RPA@r2SCAN predicts that intermetallic CuAg (space group Pmma) has a mixing enthalpy (reference states: Ag and Cu, both in space group P63/mmc) of 78.41 meV atom⁻¹.
PBEsol predicts that Al2B2N3As (space group Cm) has a mean atomic volume of 12.3 Å³ per atom.
PBEsol gives a (0001) slab of Fe3Co4Ge2 (iron cobalt germanide) (space group P-3m1) (22.1 Å film) a work function of 4.01 eV.
r²SCAN predicts that the intermetallic ZrAu2Al(110) surface (space group Fm-3m) (9.3 Å film) has a work function of 4.55 eV.
r²SCAN predicts that a neutral Hf vacancy (V_Hf) (next to 10 Hf and 3 Te) in Hf3Te (hafnium telluride) (space group P1) (32-atom cell) has an average DOS within approximately ±0.4 eV of the Fermi level of 0.663 states/eV per atom.
rVV10 gives cobalt(II) fluorosulfate (space group P-3) a polycrystalline shear modulus in the Voigt-Reuss-Hill approximation of 16.63 GPa, an aggregate Young's modulus Y (VRH) of 40.42 GPa, an elastic tensor component C11 of 56.65 GPa, an elastic tensor component C12 of 9.44 GPa, an elastic tensor component C13 of 14.96 GPa and an elastic tensor component C33 of 28.74 GPa.
MS1 gives an Al-on-Ga substitution (Al_Ga) (11-fold site) in intermetallic CaPd4Ga6 (space group P-6m2) (16.7% Al) an average DOS within approximately ±0.4 eV of the Fermi level of 0.350 states/eV per atom.
PET-OMat-S (machine-learned potential) gives the intermetallic La3RhIn3Sn2(10-10) surface (space group P-62m) (13.3 Å film) a surface energy per unit area of 0.65 J m-2.
PBEsol predicts that CaMg2PBi (space group P3m1) has a formation energy of -0.71 eV per atom.
mBEEF gives LaPdCuSn2 (space group P21/m) (remark: doubtful: it includes the strain energy of another functional's geometry) a formation energy of -0.78 eV per atom.
r²SCAN gives Li2BF5 (space group Fddd) a lattice parameter a of 7.257 Å, a length of lattice vector b of 7.265 Å and a length of lattice vector c of 11.86 Å.
HSE06 predicts that a thin film exposing the (110) face of aluminium selenide (about 7 Å thick) has a calculated electronic band gap of 3.17 eV.
r²SCAN gives the (111) surface of Fr2NbBr6 (space group Fm-3m) (12.4 Å film) an average DOS within approximately ±0.2 eV of the Fermi level of 1.391 states/eV per atom.
HSE06 predicts that the (001) surface of PbAl2TiO6 (space group C2/c) (11.1 Å film) has an average distance from each atom to its closest neighbor of 1.850 Å, a film thickness (nucleus to nucleus) of 9.655 Å and a shortest interatomic distance of 1.724 Å.
HSE06 gives a Ge-on-Al substitution (Ge_Al) in intermetallic LaAg3Al (space group I4mm) (1 in 5) an average DOS within approximately ±0.4 eV of the Fermi level of 0.499 states/eV per atom.
MACE-MPA-0 (machine-learned potential) gives intermetallic MnFe3Co (space group Cm) a mean atomic volume of 11.6 Å³ per atom.
HSE06+D3(BJ) gives Tl3Ga3Se4Te2 (space group Cm) a calculated electronic band gap of 0.26 eV.
HSE06 predicts that intermetallic Cs4Au3Ag (space group Pmm2) has a calculated energy separation between the highest filled and lowest empty states of 0.000 eV.
r²SCAN predicts that V3Mo2Ru (space group Cmmm) has a lattice parameter a of 4.289 Å, a length of lattice vector b of 12.87 Å, a length of lattice vector c of 6.071 Å, a mass density of 8.837 g/cm³, an average distance from each atom to its closest neighbor of 2.615 Å and a shortest interatomic distance of 2.609 Å.
Experimentally, RuO2 (tetragonal, P42/mnm) has a formation enthalpy of -305 kJ/mol (298 K). r²SCAN predicts that pyrite-type ruthenium oxide has a formation energy of -1.16 eV per atom.
r2SCAN+D3(BJ)-ATM gives the intermetallic PdAu3Al(110) surface (space group C2/m) (11.4 Å film) a calculated electronic band gap of 0.00 eV.
HISS predicts that the intermetallic VWSn(101) surface (space group I4/mmm) (6.2 Å film) has a calculated electronic band gap of 0.00 eV.
r2SCAN+D3(BJ) gives a two-dimensional (2D) nanosheet of AsP (space group R-3m) (1 layer) an average distance from each atom to its closest neighbor of 2.366 Å, a thickness between the outermost atoms of 1.301 Å and a lattice parameter a of 3.423 Å.
r2SCAN+D4 gives the AgHg2BSe4(100) surface (space group I-4) (11.5 Å film) an electron affinity of 4.90 eV.